With r²SCAN, we obtain for monoclinic In3GaN4 (Cm, no. 8) a lattice dilation term of the bandgap temperature coefficient at 300 K of -0.04 meV/K, a lattice expansion contribution to the zero-point renormalization of the band gap of -23 meV and a thermal expansion contribution to the band gap renormalization at 300 K (including zero-point expansion) of -28 meV.
With r²SCAN, we obtain for trigonal Sr2CaO3 (P-3m1, no. 164) a fixed-lattice el-ph contribution to dE_g/dT at 300 K of -0.36 meV/K, a band gap ZPR at fixed lattice parameters of -366 meV and a constant-volume vibrational band-gap renormalisation at 300 K of -406 meV.
With r²SCAN, we obtain for monoclinic W2SeS3 (Pm, no. 6) a fixed-lattice el-ph contribution to dE_g/dT at 300 K of -0.18 meV/K, a band gap ZPR at fixed lattice parameters of -30 meV and a constant-volume vibrational band-gap renormalisation at 300 K of -65 meV.
With r²SCAN, we obtain for Mg6GeO8 (Fm-3m) a fixed-lattice el-ph contribution to dE_g/dT at 300 K of -0.63 meV/K, a band gap ZPR at fixed lattice parameters of -635 meV and a constant-volume vibrational band-gap renormalisation at 300 K of -711 meV.
With r²SCAN, we obtain for tetragonal BeCdGe2As4 (I-4, no. 82) a lattice dilation term of the bandgap temperature coefficient at 300 K of -0.04 meV/K, a lattice expansion contribution to the zero-point renormalization of the band gap of -8 meV and a thermal expansion contribution to the band gap renormalization at 300 K (including zero-point expansion) of -14 meV.
Calculations on triclinic MgGaAlTe3Se (P1, no. 1) with r²SCAN yield a fixed-lattice el-ph contribution to dE_g/dT at 300 K of -0.64 meV/K, a band gap ZPR at fixed lattice parameters of -94 meV and a constant-volume vibrational band-gap renormalisation at 300 K of -234 meV.
With r²SCAN, we obtain for rhombohedral Li7TaO6 (R3, no. 146) a temperature coefficient of the band gap at 300 K of -0.80 meV/K, a zero-point motion correction to the bandgap of -880 meV, a band gap renormalization at 300 K of -999 meV, a change in band gap from 0 to 300 K of -119 meV and a directionally averaged high-frequency permittivity of 3.20.
With r²SCAN, we obtain for trigonal Ba3Te2Se (P-3m1, no. 164) a temperature coefficient of the band gap at 300 K of -0.29 meV/K, a zero-point motion correction to the bandgap of -75 meV, a band gap renormalization at 300 K of -135 meV, a change in band gap from 0 to 300 K of -60 meV and a directionally averaged high-frequency permittivity of 5.20.